We ran PBE on a 2D form of GeSe (remark: doubtful) and found that its E_vac − E_VBM is 5.60 eV.
When CdZnSeTe (R3m, No. 160) is calculated with PBE, the DOS within ~0.2 eV of EF is 0.339 states/eV per atom and the average band velocity magnitude at EF is 4.857 10⁵ m/s.
We ran MACE-MPA-0 (machine-learned potential) on LuAl5 (P6/mmm, No. 191) and found that its enthalpy of formation is -0.11 eV/atom.
When Mg5In (P-62m, No. 189) (uniaxial [0001] strain of +0.75%) is calculated with PBE (remark: doubtful), the DOS within ~0.2 eV of EF is 0.459 states/eV per atom.
We ran PET-OMat-S (machine-learned potential) on HfMoSi2C4 (P3m1, No. 156) and found that its cell volume per atom is 12.5 Å³/atom.
We ran PET-OMat-S (machine-learned potential) on Fe5Cu4Pt (P4/mmm, No. 123) (remark: without LO-TO splitting) and found that its highest Γ-point phonon frequency is 259 1/cm.
When MgCd3S4 (Amm2, No. 38) is calculated with PBE, the cell volume per atom is 25.3 Å³/atom.
When NiPd (P-3m1, No. 164) (uniaxial [11-20] strain of -0.5%) is calculated with EAM (force field), the E_strained − E_unstrained is 0.154 meV atom⁻¹ and the σ_uniaxial (tensile > 0) is -0.758 GPa.